DFT results

one Ar atom on free-standing monolayer 1H-MoS2 with a vacancy of one Mo and three of its S neighbours (cut from the upper face), translocation transition state | r2SCAN+rVV10 (remark: the defect has reconstructed, with an atom moved to another site; within the noise) | imaginary frequency along the path in the rigid-sheet approximation 95 cm-1